Calculations on the (01-11) trigonal ThMnAs2 surface [No. 164] with r2SCAN meta-GGA yield a work function φ of 3.85 eV. Calculations on the (116) surface of Y3Ge8 [Immm] with r2SCAN meta-GGA yield a work function φ of 3.89 eV. Calculations on the (013) orthorhombic ReCoB surface [No. 62] (non-spin-polarized) with r2SCAN meta-GGA yield a work function φ of 4.92 eV. With r2SCAN meta-GGA, we obtain for the (100) monoclinic Ir6BeGa4Al surface [No. 4] a work function φ of 4.83 eV. With r2SCAN meta-GGA, we obtain for the (101) tetragonal ZrCuH surface [No. 129] a work function φ of 4.20 eV. With r2SCAN meta-GGA, we obtain for the (001) tetragonal ZrGeSb surface [No. 129] a work function φ of 4.92 eV. Calculations on the (010) orthorhombic KWO3 surface [No. 63] with r2SCAN meta-GGA yield a work function φ of 1.30 eV. With r2SCAN meta-GGA, we obtain for a (120)-oriented surface of orthorhombic diiron arsenide (Fe2As) [No. 38] a work function φ of 4.49 eV. With r²SCAN+rVV10, we obtain for the (210) tetragonal Ba4NbBi4 surface [No. 137] a work function φ of 2.34 eV. Calculations on the (112) tetragonal Zr2RuPd2 surface [No. 139] with r2SCAN meta-GGA yield a work function φ of 3.98 eV. Calculations on the (211) β-Mn-type Mo3Al2C surface with r2SCAN meta-GGA yield a work function φ of 4.08 eV. Calculations on a (001)-oriented surface of orthorhombic zirconium monosilicide (ZrSi) [No. 62] with r2SCAN meta-GGA yield a work function φ of 3.74 eV. With r2SCAN meta-GGA, we obtain for the (11-23) rhombohedral Y2Ru3Ir surface [No. 166] a work function φ of 3.66 eV. Calculations on the (110) surface of BaAl3 [Cmcm] with r2SCAN meta-GGA yield a work function φ of 2.66 eV. With r2SCAN meta-GGA, we obtain for the (111) tetragonal MgPt2Sn3 surface [No. 132] a work function φ of 4.20 eV. With r2SCAN meta-GGA, we obtain for a (010)-oriented surface of orthorhombic dimolybdenum nitride (Mo2N) [No. 63] a work function φ of 4.68 eV. In experiments on Mo2N (phase not stated), the work function is 5.33 eV. Calculations on the (10-17) surface of CoNi2 [R-3m] with r2SCAN meta-GGA yield a work function φ of 4.66 eV. With r2SCAN meta-GGA, we obtain for the (116) tetragonal Fe2Co surface [No. 123] a work function φ of 4.14 eV. With r2SCAN meta-GGA, we obtain for the (0001) surface of NaTa3N4 [P63/mmc] a work function φ of 2.71 eV. Calculations on the (10-11) hexagonal Hf3V2Si3 surface [No. 193] with r2SCAN meta-GGA yield a work function φ of 3.64 eV. With r2SCAN meta-GGA, we obtain for the (11-22) hexagonal Hf7N surface [No. 194] a work function φ of 3.22 eV. Calculations on the (11-1) surface of Co3AlSi5 [C2/c] (no spin) with r2SCAN meta-GGA yield a work function φ of 4.55 eV. Calculations on the (331) cubic HfPt2 surface [No. 225] with r2SCAN meta-GGA yield a work function φ of 4.70 eV. Calculations on the (032) surface of WNiPd [Pmmn] (no spin) with r2SCAN meta-GGA yield a work function φ of 4.96 eV. With r²SCAN+rVV10, we obtain for the (0001) rhombohedral SrSn2Bi surface [No. 166] a work function φ of 3.90 eV. With DFT (PBEsol), we obtain for the (001) orthorhombic Ti2TcAl surface [No. 51] a work function φ of 4.49 eV. Calculations on the (112) tetragonal Ta3Re2 surface [No. 139] with DFT (PBEsol) yield a work function φ of 4.15 eV. Calculations on the (11-20) hexagonal CaRh2Zn3 surface [No. 191] with DFT (PBEsol) yield a work function φ of 4.24 eV. With DFT (PBEsol), we obtain for the (311) surface of Ca2Rh6B [Fm-3m] a work function φ of 3.87 eV. With r2SCAN meta-GGA, we obtain for the (10-12) surface of YTaN2 [P63/mmc] a work function φ of 3.41 eV. With r2SCAN meta-GGA, we obtain for the (0001) surface of Ti3AlB3Sb [P-6m2] a work function φ of 4.50 eV. Calculations on the (001) surface of Ta5GaSi3 [Pnma] with r2SCAN meta-GGA yield a work function φ of 4.35 eV.